Formula, Space group, System, Method, Remark, "Eb of interstitial S to the vacancy (no ZPE, Eb > 0 for attraction) [eV]", "Energy released when the vacancy captures an interstitial S atom (positive if exothermic, with r²SCAN zero-point correction) [eV]"
Ni3Si, Pm-3m, "S trapped at a vacancy of Si, S next to 12 Ni", r2SCAN+rVV10 on rescaled r2SCAN geometries, "not checked against measurements; the small cell strains the interstitial, raising its energy", 5.70, 5.75